Relaxed structures from a DFT study of the gas-phase oxidative addition IrH(PF3)3 + CH3CH2I → IrH(C2H5)I(PF3)3

They can include metastable forms and fragments. Learned potentials proposed many of the starting structures.

A free molecule (2 C, 9 F, 6 H, 1 I, 1 Ir and 3 P atoms, singlet), relaxed in ωB97X-D3(BJ):
22
pbc="F F F"
Ir 0.305 -0.353 0.113
C -0.232 1.733 -0.126
H -1.307 1.871 -0.332
H -0.061 2.196 0.856
C 0.591 2.47 -1.179
H 0.431 2.062 -2.189
H 1.666 2.399 -0.956
H 0.321 3.54 -1.205
F -1.559 -2.11 -1.851
P -1.318 -0.689 -1.277
F -1.303 0.106 -2.605
F -2.763 -0.36 -0.817
F -2.292 -0.875 2.092
P -0.808 -0.395 2.089
F -0.988 0.933 2.864
F -0.269 -1.29 3.234
F 1.525 -3.04 1.613
P 1.253 -2.387 0.233
F 2.651 -2.553 -0.412
F 0.535 -3.587 -0.457
H 1.202 -0.149 -1.209
I 2.42 0.478 1.524

The reactants' complex (2 C, 9 F, 6 H, 1 I, 1 Ir and 3 P atoms, singlet), relaxed in ωB97X-D3(BJ):
22
pbc="F F F"
Ir 0.729 0.805 0.182
F -2.431 1.365 0.693
P -1.071 0.983 1.376
F -1.095 2.054 2.513
F -1.613 -0.209 2.252
F 3.826 1.925 0
P 2.303 2.299 0.049
F 2.412 3.332 1.216
F 2.3 3.317 -1.143
F -1.377 0.26 -2.273
P -0.176 1.148 -1.809
F -0.796 2.539 -2.131
F 0.707 0.992 -3.088
H 1.403 0.566 1.649
C -1.401 -2.644 -0.259
H -1.329 -2.985 -1.303
H -1.699 -1.586 -0.263
H -2.199 -3.217 0.24
C -0.098 -2.845 0.485
H 0.257 -3.884 0.454
H -0.148 -2.507 1.527
I 1.496 -1.708 -0.366
